DFT results

crystal; space group; case; lab value; method; remark; result
dhcp aluminum; P63/mmc, no. 194; neutral V_Al center (site 2 of 2), 48-atom simulation cell, with respect to the elemental phases; -; r2SCAN+D4; doubtful; defect formation enthalpy ΔH_f 1.1 eV
TiNbSi4; F222; (110) surface, 6.2 Å film; -; GGA-PBE; -; specific surface energy 2.4 J/m^2
zinc-blende gallium(III) phosphide(110); F-43m, no. 216; 7.7 Å thick; bulk GaP (zincblende, F-43m): smallest direct gap 2.8 eV (Γ15v to Γ1c); LDA; -; calculated E_g^dir 1.738 eV
1T-platinum diselenide; -; -; a = 3.724, c = 5.062 Å (trigonal, C6), density 9.53 g/cm³; PBE+D3(BJ); -; "unit-cell edge length a 3.773 Å; cell length c 4.793 Å; density ρ 9.919 g cm⁻³; mean NN distance 2.527 Å; avg. interlayer spacing 4.793 Å"